{"compound": "NaBiO2", "space_group": "No. 141", "method": "mBJ", "electron band mass [m0]": 0.34}
{"compound": "lead zirconate titanate 50/50", "space_group": "No. 107", "system": "neutral point defect V_O (next to 1 Ti), supercell size: 30 atoms", "method": "DFT-PBE", "computed largest eigenvalue gap in the neighborhood of the Fermi level [eV]": 1.173, "computed HOMO-LUMO gap [eV]": 0.087}
{"compound": "MoSi2-type FeAl2", "space_group": "I4/mmm", "system": "(110) surface, 6.3 Å film", "method": "PET-OMat-S (machine-learned potential)", "surface formation energy [J/m2]": 1.72}
{"compound": "Pb2HfTiO6", "space_group": "No. 99", "system": "point defect Sb_Pb, 1 in every 8 substituted", "method": "optB88-vdW", "remark": "doubtful: the moment doesn't fit the electron count, so bands are partly filled on this k-mesh", "computed largest eigenvalue gap in the neighborhood of the Fermi level [eV]": 2.281, "computed HOMO-LUMO gap [eV]": 0.000}
{"compound": "(1 0 0)-oriented WGeSi surface", "space_group": "No. 107", "system": "t_film = 4.9 Å", "method": "DFT-PBE", "work function Φ [eV]": 4.78}
{"compound": "TiWSi4", "space_group": "No. 22", "method": "DFT (LDA)", "density of states within about 0.2 eV of the Fermi energy [states/eV per atom]": 0.329}
{"compound": "PbSiN2", "space_group": "P3m1", "system": "sheet, 1 layer", "method": "PET-OMat-S+D3(BJ) (machine-learned potential)", "formation energy [eV atom⁻¹]": -0.17}
{"compound": "MoSTe", "system": "Bi substituting for Te in a sheet, 1 in 12", "method": "DFT-r2SCAN", "remark": "doubtful: the moment doesn't fit the electron count, so bands are partly filled on this k-mesh", "net magnetic moment of the simulation cell (spin only) [μ_B]": 0.500, "highest spin moment of any atom [μ_B]": 0.096}
{"compound": "LiC", "space_group": "No. 71", "system": "point defect B_C, 1 in every 16 substituted", "method": "DFT-r2SCAN", "lattice parameter a [Å]": 3.615, "lattice constant b [Å]": 4.836, "lattice parameter c [Å]": 5.379, "d_avg (doped site to nearest atom) [Å]": 1.364, "relative variation of the volume per atom [%]": 1.212}
{"compound": "Ga3AsBi2", "space_group": "Imm2", "system": "(010) surface, 13.0 Å film", "method": "DFT-PBE", "remark": "doubtful: it includes the strain energy of another functional's geometry", "surface formation energy [J/m2]": 0.29}
{"compound": "Hf2Pt2Se3S5", "system": "sheet", "method": "DFT-PBEsol", "ionization potential (IP) [eV]": 5.68}
{"compound": "Sn2Ge4Te3Se3", "space_group": "Cm", "method": "HSE03", "computed band-gap energy [eV]": 0.38}